Calculated properties

r2SCAN+rVV10 gives one NH3 molecule on free-standing graphene with a six-atom hole (one ring) whose 6 rim atoms each carry one H (in its physisorption well) a longest N-H bond length in the molecule of 1.017 Å, a maximal single-atom displacement in the host sheet of 0.03 angstrom and a total magnetic moment of 0.00 μ_B.